DFT results

Compound & Symmetry & Case & Functional & Remark & Result \\
\hline
MgAl$_2$O$_4$ spinel & No. 227 & Ti$_{\mathrm{Al}}$ & DD-RSH-CAM & this method missed its lab check on levels & zero-phonon transition energy for hole capture by the q = 0 defect 4.98 eV; E$_{rel}$ (h⁺ capture at q = 0) 1.33 eV; average phonon energy ⟨ħω⟩ for hole trapping at a defect of charge 0 83 meV; S (Huang–Rhys, lower bound) for h⁺ capture at q = 0 16.0; classical barrier for nonradiative hole capture in charge state 0 2.52 eV; emission peak energy for radiative hole capture in charge state 0 3.65 eV \\
hafnon (HfSiO$_4$) & - & Bi$_{\mathrm{Si}}$ & HSE06 & this method missed its lab check on levels & 0–0 transition energy for electron capture starting from charge state 0 4.17 eV; Franck-Condon shift d$_{FC}$ for capture of an electron by a center of charge 0 1.12 eV; mean phonon energy ħω for electron capture at q = 0 78 meV; lower limit on the Huang–Rhys factor for electron capture by a center of charge 0 14.4; classical electron capture barrier ΔE$_b$ (initial charge 0) 2.09 eV; PL peak position for radiative electron capture by the 0 charge state 3.06 eV \\
ordered Ga$_{0.875}$Al$_{0.125}$As & No. 216 & Pb$_{\mathrm{Ga}}$, an ordered alloy, on the 4a site with 4 As neighbours at a mean 2.46 Å & DD-RSH-CAM & a charge may not be stable; this method missed its lab check on levels & zero-phonon transition energy for hole capture by the q = 0 defect 1.48 eV; E$_{rel}$ (h⁺ capture at q = 0) 0.14 eV; average phonon energy ⟨ħω⟩ for hole trapping at a defect of charge 0 26 meV; S (Huang–Rhys, lower bound) for h⁺ capture at q = 0 5.3; classical barrier for nonradiative hole capture in charge state 0 3.26 eV; emission peak energy for radiative hole capture in charge state 0 1.34 eV \\
HfZrO4 & P21 & Ba on Zr's site, an ordered alloy & r2SCAN with HSE06 band edges + a polaron self-interaction correction & a charge may not be stable & 0–0 transition energy for electron capture starting from charge state -1 4.15 eV; Franck-Condon shift d$_{FC}$ for capture of an electron by a center of charge -1 1.22 eV; mean phonon energy ħω for electron capture at q = -1 69 meV; lower limit on the Huang–Rhys factor for electron capture by a center of charge -1 17.9; classical electron capture barrier ΔE$_b$ (initial charge -1) 1.75 eV; luminescence band width at 300 K for capture of an electron by the defect with charge -1 0.73 eV \\
ordered In$_{0.5}$Al$_{0.5}$P & No. 115 & Sb$_{\mathrm{Al}}$ & HSE06 & - & zero-phonon transition energy for hole capture by the q = 0 defect 1.27 eV; E$_{rel}$ (h⁺ capture at q = 0) 0.28 eV; average phonon energy ⟨ħω⟩ for hole trapping at a defect of charge 0 32 meV; classical barrier for nonradiative hole capture in charge state 0 0.89 eV; emission peak energy for radiative hole capture in charge state 0 1.00 eV; luminescence band width at 300 K for capture of a hole by the defect with charge 0 0.30 eV \\
InN & - & Ca$_{\mathrm{In}}$ & DD-RSH-CAM & an unsure finite-size correction; this method missed its lab check on levels & 0–0 transition energy for electron capture starting from charge state 0 0.32 eV; Franck-Condon shift d$_{FC}$ for capture of an electron by a center of charge 0 0.48 eV; mean phonon energy ħω for electron capture at q = 0 42 meV; lower limit on the Huang–Rhys factor for electron capture by a center of charge 0 11.6; classical electron capture barrier ΔE$_b$ (initial charge 0) 0.01 eV \\
rutile GeO$_2$ & No. 136 & Cu$_{\mathrm{i}}$ & DD-RSH-CAM & a lower state may be missing; this method missed its lab check on levels & zero-phonon transition energy for hole capture by the q = +1 defect 4.51 eV; E$_{rel}$ (h⁺ capture at q = +1) 1.85 eV; average phonon energy ⟨ħω⟩ for hole trapping at a defect of charge +1 62 meV; classical barrier for nonradiative hole capture in charge state +1 0.95 eV; emission peak energy for radiative hole capture in charge state +1 2.65 eV; luminescence band width at 300 K for capture of a hole by the defect with charge +1 0.88 eV \\
luzonite Ga$_{0.75}$Al$_{0.25}$As & No. 215 & Pb$_{\mathrm{Al}}$, an ordered alloy & DD-RSH-CAM & a charge may not be stable; this method missed its lab check on levels & zero-phonon transition energy for hole capture by the q = 0 defect 1.52 eV; E$_{rel}$ (h⁺ capture at q = 0) 0.17 eV; average phonon energy ⟨ħω⟩ for hole trapping at a defect of charge 0 24 meV; S (Huang–Rhys, lower bound) for h⁺ capture at q = 0 6.9; classical barrier for nonradiative hole capture in charge state 0 2.74 eV; emission peak energy for radiative hole capture in charge state 0 1.36 eV \\
sellaite (MgF$_2$) & - & Be$_{\mathrm{Mg}}$ & HSE06 & - & 0–0 transition energy for electron capture starting from charge state +1 9.31 eV; Franck-Condon shift d$_{FC}$ for capture of an electron by a center of charge +1 1.80 eV; mean phonon energy ħω for electron capture at q = +1 57 meV; lower limit on the Huang–Rhys factor for electron capture by a center of charge +1 31.5; classical electron capture barrier ΔE$_b$ (initial charge +1) 7.85 eV; PL peak position for radiative electron capture by the +1 charge state 7.52 eV \\
alpha-NbO$_2$ & No. 88 & C$_{\mathrm{O}}$, on the 16f site with 3 Nb neighbours at a mean 2.04 Å & HSE06 & a lower state may be missing; a charge may not be stable & zero-phonon transition energy for hole capture by the q = -1 defect 0.99 eV; E$_{rel}$ (h⁺ capture at q = -1) 0.60 eV; average phonon energy ⟨ħω⟩ for hole trapping at a defect of charge -1 63 meV; S (Huang–Rhys, lower bound) for h⁺ capture at q = -1 9.6; classical barrier for nonradiative hole capture in charge state -1 0.06 eV \\
cubic SrTiO$_3$ & - & Mn$_{\mathrm{Sr}}$ & DD-RSH-CAM & this method missed its lab check on levels & 0–0 transition energy for electron capture starting from charge state +1 2.53 eV; Franck-Condon shift d$_{FC}$ for capture of an electron by a center of charge +1 2.03 eV; mean phonon energy ħω for electron capture at q = +1 63 meV; lower limit on the Huang–Rhys factor for electron capture by a center of charge +1 32.1; classical electron capture barrier ΔE$_b$ (initial charge +1) 0.03 eV \\
ZrSiO4 & I41/amd & Re on Si's site & r2SCAN with HSE06 band edges & - & zero-phonon transition energy for hole capture by the q = 0 defect 3.80 eV; E$_{rel}$ (h⁺ capture at q = 0) 1.07 eV; average phonon energy ⟨ħω⟩ for hole trapping at a defect of charge 0 82 meV; S (Huang–Rhys, lower bound) for h⁺ capture at q = 0 13.0; classical barrier for nonradiative hole capture in charge state 0 1.75 eV; luminescence band width at 300 K for capture of a hole by the defect with charge 0 0.73 eV \\
MgZn3Se4 & P-43m & interstitial W, an ordered alloy & r2SCAN with HSE06 band edges & a lower state may be missing & zero-phonon transition energy for hole capture by the q = +1 defect 1.61 eV; E$_{rel}$ (h⁺ capture at q = +1) 0.35 eV; average phonon energy ⟨ħω⟩ for hole trapping at a defect of charge +1 23 meV; S (Huang–Rhys, lower bound) for h⁺ capture at q = +1 14.9; classical barrier for nonradiative hole capture in charge state +1 1.14 eV; luminescence band width at 300 K for capture of a hole by the defect with charge +1 0.33 eV \\
ordered In$_{0.25}$Al$_{0.75}$As & No. 215 & Si$_{\mathrm{Al}}$, an ordered alloy & r2SCAN with HSE06 band edges & this method missed its lab check on levels & zero-phonon transition energy for hole capture by the q = -1 defect 1.97 eV; E$_{rel}$ (h⁺ capture at q = -1) 1.16 eV; average phonon energy ⟨ħω⟩ for hole trapping at a defect of charge -1 18 meV; S (Huang–Rhys, lower bound) for h⁺ capture at q = -1 63.7; classical barrier for nonradiative hole capture in charge state -1 0.14 eV; luminescence band width at 300 K for capture of a hole by the defect with charge -1 0.59 eV \\
ordered In$_{0.25}$Al$_{0.75}$P & No. 215 & Mo$_{\mathrm{In}}$, an ordered alloy & HSE06 & - & zero-phonon transition energy for hole capture by the q = 0 defect 1.36 eV; E$_{rel}$ (h⁺ capture at q = 0) 0.23 eV; average phonon energy ⟨ħω⟩ for hole trapping at a defect of charge 0 41 meV; S (Huang–Rhys, lower bound) for h⁺ capture at q = 0 5.7; classical barrier for nonradiative hole capture in charge state 0 1.36 eV; emission peak energy for radiative hole capture in charge state 0 1.12 eV \\
ZnTe & - & Ir$_{\mathrm{Zn}}$ & DD-RSH-CAM & - & zero-phonon transition energy for hole capture by the q = -1 defect 1.55 eV; E$_{rel}$ (h⁺ capture at q = -1) 0.38 eV; average phonon energy ⟨ħω⟩ for hole trapping at a defect of charge -1 14 meV; S (Huang–Rhys, lower bound) for h⁺ capture at q = -1 27.6; classical barrier for nonradiative hole capture in charge state -1 0.90 eV; emission peak energy for radiative hole capture in charge state -1 1.17 eV \\